HSE run on WMoRuCo5 [C2], -1.6% axial strain in the [010] direction finished: calculated band gap = 0.00 eV
GGA-PBEsol run on ScCr4C4 [I4/m], at 2 gigapascals finished: D(E) averaged from about 0.2 eV below to about 0.2 eV above E_F = 0.754 states/eV per atom
CAM-B3LYP run on BaSr2MgTe4 [P2/m], 46% unlike-species pairs, P2/m ordering finished: calculated band gap = 4.60 eV
GGA-PBEsol run on In2GaP3 [Immm], lattice fixed to that of In2GaAs3 finished: calculated band gap = 0.00 eV
revM06 run on GaAl5P5N [P3m1] finished: calculated minimum direct energy gap = 2.790 eV
GGA-PBEsol run on La5SbBi4 [I4/m] finished: atomic volume = 34.8 Å³ per atom
r²SCAN run on PbSi6CGe6 [Cm], -1% equibiaxial strain in (001) finished: atomic volume = 20.0 Å³ per atom
r²SCAN run on Ru2Al3 [I4/mmm] finished: lattice constant a = 3.078 angstrom, c-axis lattice parameter = 14.27 angstrom, theoretical density = 6.954 g/cc, nearest-neighbor distance averaged over all atoms = 2.540 angstrom
LDA run on V2Pt2Se5Te3 [P3m1], spins alternating (0001) planes finished: magnetic moment = 0.00 μB per atom
HSE run on NiCu6 [Fmmm] (remark: doubtful: the cells may differ in a second way, such as a distortion that only some of them made, so their differences needn't come from the stated change) finished: ΔE_f = 0.08 eV per atom
r²SCAN+D3(BJ) run on FeCoSe [P-3m1] finished: ΔE_f = -0.10 eV per atom
GGA-PBEsol run on Ag5Al6 [Immm], at 3 gigapascals finished: atomic volume = 16.3 Å³ per atom